Ta2Nb2VN5 (tantalum niobium vanadium nitride) [C2/m], at 3 GPa
functional: GGA-PBE
density of states within about 0.2 eV of the Fermi level: 0.477 states/eV per atom

LaPtInSi2 [Pmm2], +1% uniaxial strain along [100]
functional: PET-OMat-S (machine-learned potential)
volume: 20.6 Å³/atom

LiIn3 [Pm-3m], on the lattice of YIn3
functional: r²SCAN
bulk modulus: 28 GPa

Ba2HfTiTe6 (barium hafnium titanium telluride) [P-3m1], at 3 GPa
functional: GGA-PBEsol
density of states within about 0.2 eV of the Fermi level: 0.439 states/eV per atom

BaCaTi2O6 [Amm2], -1% biaxial strain in the (001) plane
functional: PET-OMAD-S (machine-learned potential)
volume: 11.9 Å³/atom

W3NbS4Se4 [P3m1]
functional: r²SCAN
remark: doubtful
density of states within about 0.4 eV of the Fermi level: 0.202 states/eV per atom

paraelectric LiNbO3, at 8 GPa
functional: HSE06@PBE
theoretical band gap: 4.64 eV
lab value: LiNbO3 (trigonal, R3c) at ambient pressure: band gap 4.2 eV (single crystal)

wurtzite GaN [P63mc], +3.6% biaxial strain in the (11-20) plane, other dimensions held
functional: GFN1-xTB (tight binding)
energy relative to the unstrained cell: 22.59 meV/atom
mean in-plane stress, positive in tension: 7.147 GPa